LaCa (space group P-3m1); WC; density of states within about 0.2 eV of the Fermi level 1.567 states/eV per atom; mean Fermi velocity 2.246 10⁵ m/s
InZnSr4 (space group P4/mmm), +1.2% uniaxial strain parallel to [001]; mBEEF; density of states within about 0.2 eV of the Fermi level 0.801 states/eV per atom
Zr2PdPt3Al2 (space group P3m1), on the lattice of Zr2PdNi3Al2; PBEsol; density of states within about 0.2 eV of the Fermi level 0.525 states/eV per atom
ZnCo3 (space group P-6m2); MVS; density of states within about 0.2 eV of the Fermi level 0.918 states/eV per atom; mean Fermi velocity 2.591 10⁵ m/s; spin polarisation near the Fermi level -71.48 %; largest spin moment on one atom 1.844 μB